Computed values

Calculations on D019 V3Sn [P63/mmc] (at 2 GPa) with r2SCAN yield a density of states N(E) averaged over approximately E_F ± 0.2 eV of 1.154 states/eV per atom.
Calculations on ordered GaP0.5Sb0.5 [R3m, #160] (-3% equibiaxial strain in (0001), other strain components zero) with r2SCAN yield a density of states N(E) averaged over approximately E_F ± 0.2 eV of 0.013 states/eV per atom, an E(ε) − E(0) of 24.35 meV per atom and a mean in-plane normal stress in the tension-positive convention of -5.570 GPa.
Calculations on BeGeAs2 [P3m1] with SCAN yield a density of states N(E) averaged over approximately E_F ± 0.2 eV of 0.040 states/eV per atom.
Calculations on CaLiSi [P4/nmm, #129] with PBEsol yield a density of states N(E) averaged over approximately E_F ± 0.2 eV of 0.489 states/eV per atom.